| compound | case | functional | remark | distance from Zn to C (the 4 nearest C) [Å] | stretching force constant between Zn and C (the 4 nearest C) [eV/Å²] | distance from Zn to C (the 5th to 10th nearest C) [Å] | stretching force constant between Zn and C (the 5th to 10th nearest C) [eV/Å²] |
|---|---|---|---|---|---|---|---|
| cubic diamond (C) | Zn_i center, charge state +2 | hybrid DFT (HSE06) | from a small supercell, whose images affect the defect strongly | 1.73 | 30.6 | 1.92 | 14.4 |